LDA predicts that Mg₃OSn [#221] has a volume per atom of 16.1 Å³ per atom.